Simulation summary

Crystal	Symmetry	Case	Method	Remark	Result
Co2Al	P-3m1, No. 164	-	r2SCAN+rVV10	-	net spin moment 0.96 μB per atom
NdCo2Al9	P6/mmm, No. 191	-	PBE	-	formation energy -0.39 eV atom⁻¹
AsI3	R-3, No. 148	ε_[1-100] = -0.8%, uniaxial	r2SCAN+D3(BJ)	doubtful	nearest-neighbor distance averaged over all atoms 2.673 Å; minimum distance from As to its nearest neighbors 2.672 Å; maximum distance from As to its first-shell neighbors 3.199 Å
GeO2	Cc, No. 9	-	PBE	-	mean Ge-site bond distance (CN = 4) 1.765 Å
MgGeSSe	R3m, No. 160	-	GW (G0W0@PBE)	-	calculated energy gap 1.38 eV
SnNbS2Se2	P3m1	-	optB88-vdW	-	elastic tensor component C33 39.06 GPa; elastic tensor component C44 8.42 GPa; isotropic Poisson ratio (VRH) 0.263
TaNbW5Mo	R3m	+1.6% biaxial strain in the (0001) plane	PBEsol	-	D(E) averaged from about 0.2 eV below to about 0.2 eV above E_F 0.398 states/eV per atom; strain energy per atom 11.29 meV atom⁻¹; average of the two in-plane principal stresses (tension taken as positive) 7.237 GPa
Pb2CoCdO4	P4/mmm, No. 123	-	PBEsol	-	D(E) averaged from about 0.2 eV below to about 0.2 eV above E_F 0.588 states/eV per atom; spin polarisation near the Fermi level -58.93 %